DFT results

formula, system, method, remark, result
α-cristobalite SiO₂(101) slab with 4.9 single Si–OH groups per square nanometer of surface, "reaction O-GeH3* + H2O → O-GeH2(OH)* + H2 (co-reactant's ligand exchange; following O-H* + Ge2H6 → O-GeH3* + GeH4; the grafted Ge is bonded to one O of the surface; GeH3 = germyl), A_cell = 1.63 nm²", RPBE//r2SCAN+rVV10, r2SCAN+rVV10 missed its lab check on barriers, intrinsic activation energy (adsorbed state to transition state) 1.88 eV; E(TS) − E(separated reactants) 1.57 eV; transition-state energy relative to the adsorbed products 1.88 eV
"Cl-Si(100) surface (2×1, 1 Cl on each dimer atom)", "etch step (*Si)2(*SiCl)SiCl → the surface without it + SiCl2(g) (SiCl2 leaving, with its neighbour's Cl; doped with P; P in place of a subsurface Si, two bonds from the site), A_cell = 1.18 nm²", r2SCAN+rVV10, "this method missed its lab check on barriers; a state is metallic, and so sensitive to the k-mesh; for the first to leave a perfect terrace; for very heavy doping, and the dopant's effect is uncertain by about 0.1 eV; the products lie above the transition state; the saddle covers only part of the step", "reaction barrier height 3.77 eV; overall activation energy (maximum energy rise from any state to any later state, desorption included) 4.89 eV"